[DFT-r2SCAN] Ca2ZnGa2 [C2/m]: average net Bader charge per Ca atom = 1.34 e, average net Bader charge per Zn atom = -0.53 e, average net Bader charge per Ga atom = -1.08 e
[DFT-r2SCAN] Y2RhPtSi4 [Amm2]: average net Bader charge per Y atom = 1.74 e, average net Bader charge per Rh atom = -1.74 e, average net Bader charge per Pt atom = -2.35 e, average net Bader charge per Si atom = 0.15 e
[DFT-r2SCAN] W6Mo5Cr [P-1]: average net Bader charge per W atom = -0.13 e, average net Bader charge per Mo atom = 0.09 e, average net Bader charge per Cr atom = 0.35 e
[DFT-r2SCAN] Y2PtAl3 [P6_3/mmc]: average net Bader charge per Y atom = 1.48 e, average net Bader charge per Pt atom = -3.45 e, average net Bader charge per Al atom = 0.16 e
[r2SCAN+rVV10] RbCdBr2F [P2_1/m]: average net Bader charge per Rb atom = 0.88 e, average net Bader charge per Cd atom = 1.17 e, average net Bader charge per Br atom = -0.62 e, average net Bader charge per F atom = -0.82 e
[DFT-r2SCAN] LuMnSi [Pnma]: average net Bader charge per Lu atom = 1.52 e, average net Bader charge per Mn atom = 0.12 e, average net Bader charge per Si atom = -1.63 e
[r2SCAN+U+rVV10] K6V3Cl14 [P3]: average net Bader charge per K atom = 0.86 e, average net Bader charge per V atom = 1.64 e, average net Bader charge per Cl atom = -0.72 e
[DFT-r2SCAN] Sc6As3P2Se [C2/m]: average net Bader charge per Sc atom = 1.69 e, average net Bader charge per As atom = -1.70 e, average net Bader charge per P atom = -1.81 e, average net Bader charge per Se atom = -1.40 e
[r2SCAN+rVV10] C10H7ClN4O7 [P-1]: average net Bader charge per C atom = 0.57 e, average net Bader charge per H atom = 0.25 e, average net Bader charge per O atom = -0.79 e, average net Bader charge per N atom = -0.45 e, average net Bader charge per Cl atom = -0.11 e
[r2SCAN+rVV10] Ca2TeSe [R-3m]: average net Bader charge per Ca atom = 1.49 e, average net Bader charge per Te atom = -1.45 e, average net Bader charge per Se atom = -1.52 e
[DFT-r2SCAN] Ni2CuGa2 [P4/mbm]: average net Bader charge per Ni atom = -0.30 e, average net Bader charge per Cu atom = 0.09 e, average net Bader charge per Ga atom = 0.26 e
[r2SCAN+U+rVV10] Fe2VBr8 [C2/m]: average net Bader charge per Fe atom = 1.38 e, average net Bader charge per V atom = 1.42 e, average net Bader charge per Br atom = -0.52 e
[DFT-r2SCAN] Zr2Ta3Ga4 [P2_1/c]: average net Bader charge per Zr atom = 1.42 e, average net Bader charge per Ta atom = 0.61 e, average net Bader charge per Ga atom = -1.17 e
[r2SCAN+rVV10] CrTa2S6 [C2/m]: average net Bader charge per Cr atom = 1.09 e, average net Bader charge per Ta atom = 2.10 e, average net Bader charge per S atom = -0.88 e
[DFT-r2SCAN] C14 ZrFe2: average net Bader charge per Zr atom = 1.32 e, average net Bader charge per Fe atom = -0.66 e
[DFT-r2SCAN] BiSbO3 [C2/c]: average net Bader charge per Bi atom = 1.98 e, average net Bader charge per Sb atom = 1.86 e, average net Bader charge per O atom = -1.28 e